First-principles data

We ran LDA on the point defect C_N (next to 1 In, 4 Sc and 1 Y) in orthorhombic YScInN3 [Imm2, no. 44] (16.7% C doping, -1% biaxial strain in the (100) plane) and found that its calculated gap between filled and empty levels is 0.000 eV.
We ran RPBE+D3 on the point defect As_Te in hexagonal InGaSeTe [P-6m2, no. 187] (substituted fraction x = 1/8) (remark: doubtful: the moment doesn't fit the electron count, so bands are partly filled on this k-mesh) and found that its calculated gap between filled and empty levels is 0.000 eV.
When Fe substituting for W (next to 6 S) in W2S3Se [P3m1] (under +1% of biaxial strain in the (0001) plane, 1 in 8) is calculated with HSE06, the calculated gap between filled and empty levels is 0.022 eV, the net spin moment of the cell is 2 μB and the largest spin moment on one atom is 2.968 μB.
We ran RPBE on the point defect Se_As (site 3 of 3) in trigonal Ga2AsSb [P3m1, no. 156] (substituted fraction x = 1/9) and found that its calculated gap between filled and empty levels is 0.000 eV.
When a neutral S vacancy in HfSSe [P-3m1] (24-atom cell) is calculated with LDA (remark: doubtful: the moment doesn't fit the electron count, so bands are partly filled on this k-mesh), the calculated gap between filled and empty levels is 0.000 eV.
We ran r2SCAN0 on the point defect B_Si in orthorhombic SnGe3Si2N8 [Imm2, no. 44] (substituted fraction x = 1/4) and found that its calculated gap between filled and empty levels is 0.000 eV, its net spin moment of the cell is 1 μB and its largest spin moment on one atom is 0.423 μB.
We ran SCAN on the point defect V_N^0 in rhombohedral Al2NP [R3m, no. 160] (calculated in a cell of 28 atoms) (remark: doubtful: the moment doesn't fit the electron count, so bands are partly filled on this k-mesh) and found that its calculated gap between filled and empty levels is 0.000 eV.
When LaPd3Se4 [Pm-3n] is calculated with PBE, the calculated gap between filled and empty levels is 0.000 eV.
When trigonal GaAlNP [P3m1, no. 156] (with +0.8% equibiaxial strain applied parallel to (0001)) is calculated with vdW-DF, the calculated gap between filled and empty levels is 0.000 eV.
We ran PBEsol on the point defect Cu_Zn in monoclinic Be3ZnO3Se [Pm, no. 6] (substituted fraction x = 1/4) and found that its calculated gap between filled and empty levels is 0.000 eV.
When a neutral N interstitial in nitratine (NaNO3) [R-3c] (30-atom cell) is calculated with PBE0@PBE, the calculated gap between filled and empty levels is 3.223 eV, the net spin moment of the cell is 1 μB and the largest spin moment on one atom is 0.211 μB.
We ran optB86b-vdW on the point defect Li_i^0 in cubic RuTe2 [Pa-3, no. 205] (calculated in a cell of 24 atoms) and found that its calculated gap between filled and empty levels is 0.000 eV.
When the point defect N_S (site 3 of 5) in trigonal CdHg5S5Se [P3m1, no. 156] (substituted fraction x = 1/15) is calculated with PBEsol, the calculated gap between filled and empty levels is 0.000 eV.
When a neutral O interstitial in CsTlSnF6 [P3m1] (27-atom cell) is calculated with HSE06@PBE, the calculated gap between filled and empty levels is 3.171 eV.
When Si substituting for N (site 6 of 6) in GaAlN2 [P3m1] (1 in 24) is calculated with LDA, the calculated gap between filled and empty levels is 0.000 eV.
When the point defect Sb_S in trigonal Pb3S2Se [P-3m1, no. 164] (substituted fraction x = 1/8) is calculated with r2SCAN, the calculated gap between filled and empty levels is 0.000 eV.